[PET-OMat-S (machine-learned potential)] ordered Hg0.4Zn0.6S0.4Te0.6 (#160): ΔE_f = -0.35 eV/atom
[PBEsol] Sc4InGaN6 (C2/m) (remark: without LO-TO splitting): highest Γ-point phonon frequency = 623 cm-1
[PET-OMAD-S (machine-learned potential)] wurtzite-derived N3SbZn2: atomic volume = 12.9 Å3/atom
[HSE06] La4N2S3 (#15): lowest optical phonon frequency at Γ (imaginary shown as negative) = 64.91 cm-1
[PBEsol+D3] RbLi2CuSe2 (I4mm) (remark: without LO-TO splitting): highest Γ-point phonon frequency = 369 cm-1
[RPA@r²SCAN] O8SnZr3 (#121): ΔE_f = -3.21 eV/atom
[AM05] C3Si2Ta (#156): ΔE_f = 0.02 eV/atom
[r2SCAN] CuAu-type In0.5Ga0.5As: lattice thermal conductivity (κ_xx + κ_yy + κ_zz)/3 at 300 K = 21.70 W m⁻¹ K⁻¹, phonon thermal conductivity κ_ph in the plane normal to c at 300 K = 22.32 W m⁻¹ K⁻¹, c-axis component of the lattice thermal conductivity tensor at 300 K = 20.48 W m⁻¹ K⁻¹, mean κ_lat of the monoisotopic crystal at T = 300 K = 21.83 W m⁻¹ K⁻¹; vs experimental value: In0.5Ga0.5As (alloy, F-43m): thermal conductivity = 0.05 W/(cm K), or 5 W/(m K) (polycrystal, lattice part, minimum of the alloy series)
[PET-OMAD-S (machine-learned potential)] CaYRh4 (F-43m): bulk elastic modulus = 151 GPa
[r²SCAN+SOC] W2Ge3 (I4/mmm): calculated VBM–CBM gap = 0.00 eV
[PBEsol] Ag2CdSe2SiTe2 (#5): polycrystalline shear wave velocity = 1.605 km s⁻¹, Debye temperature from elastic constants = 178.1 K
[LDA] InSbSe3 (#11), in the unit cell of SbInS3: calculated VBM–CBM gap = 0.00 eV; vs experimental value: unstrained InSbSe3 (α, orthorhombic): band gap = 1.1 eV